DFT results

Compound	Symmetry	Method	net spin moment [μB per atom]
CaBi$_3$	Fm-3m	r²SCAN	0.00